Calculated properties

When the gas-phase ligand-exchange reaction SiF4 + TiCl4 → SiClF3 + TiCl3F is calculated with ωB97X-D3(BJ), the molar reaction entropy Δ_rS at T = 298 K and p = 1 bar is 24.7 J/(mol K) and the ΔZPE of reaction is -1.0 kJ/mol.
When the gas-phase reaction H2O + SiCl(OSiH3)3 → HCl + Si(OH)(OSiH3)3 (second reactant: a molecular model of a chloride; surface modeled: silica) is calculated with ωB97X-D3(BJ), the molar reaction entropy Δ_rS at T = 298 K and p = 1 bar is 1.9 J/(mol K).
When the gas-phase ligand-exchange reaction In(CH3)3 + TiCl4 → In(CH3)2Cl + Ti(CH3)Cl3 is calculated with ωB97X-D3(BJ), the molar reaction entropy Δ_rS at T = 298 K and p = 1 bar is 5.8 J/(mol K) and the ΔZPE of reaction is 0.5 kJ/mol.
We ran ωB97X-D3(BJ) on the gas-phase ligand exchange VCl4 + Al(C2H5)3 → V(C2H5)Cl3 + Al(C2H5)2Cl and found that its molar reaction entropy Δ_rS at T = 298 K and p = 1 bar is 14.5 J/(mol K) and its ΔZPE of reaction is 1.4 kJ/mol.
We ran PBE0-D3(BJ) on the gas-phase reaction ZrCpCl3 → ZrCl3 + Cp (remark: not checked against measurements) and found that its ΔS of reaction at T = 298 K and p = 1 bar is 191 J/(mol K).
We ran ωB97X-D3(BJ) on the oxidative addition reaction Co(CO)2(NO) + HBr → CoHBr(CO)2(NO) in the gas phase (remark: spin-contaminated; the path may end in a higher isomer of the product) and found that its molar reaction entropy Δ_rS at T = 298 K and p = 1 bar is -150.8 J/(mol K) and its ΔZPE of reaction is 10.0 kJ/mol.
We ran ωB97X-D3(BJ) on Br + Ga(C2H5)3 → HBr + Ga(CH3CH)(C2H5)2 (abstraction, gas phase) and found that its molar reaction entropy Δ_rS at T = 298 K and p = 1 bar is 34.3 J/(mol K) and its ΔZPE of reaction is -17.4 kJ/mol.
We ran ωB97X-D3(BJ) on the gas-phase protolysis IrCl3 + N2H4 → Ir(NH2NH)Cl2 + HCl and found that its molar reaction entropy Δ_rS at T = 298 K and p = 1 bar is -37.9 J/(mol K) and its ΔZPE of reaction is -6.1 kJ/mol.
When the gas-phase protolysis Ni(NH2)Cl + NH3 → Ni(NH2)2 + HCl is calculated with ωB97X-D3(BJ), the molar reaction entropy Δ_rS at T = 298 K and p = 1 bar is -12.4 J/(mol K) and the ΔZPE of reaction is -8.9 kJ/mol.
We ran ωB97X-D3(BJ) on the gas-phase protolysis TaH3Cp2 + CH3CH2OH → TaH3(CH3CH2O)Cp + CpH and found that its molar reaction entropy Δ_rS at T = 298 K and p = 1 bar is 46.5 J/(mol K) and its ΔZPE of reaction is -8.4 kJ/mol.
We ran ωB97X-D3(BJ) on the oxidative addition reaction PtCl2(CO) + Cl2 → PtCl4(CO) in the gas phase and found that its molar reaction entropy Δ_rS at T = 298 K and p = 1 bar is -149.4 J/(mol K) and its ΔZPE of reaction is 4.2 kJ/mol.
When the gas-phase ligand-exchange reaction RuHCl3 + BH3 → RuH2Cl2 + BH2Cl is calculated with ωB97X-D3(BJ) (remark: a ground state's spin is unsure), the molar reaction entropy Δ_rS at T = 298 K and p = 1 bar is 27.4 J/(mol K) and the ΔZPE of reaction is 0.3 kJ/mol.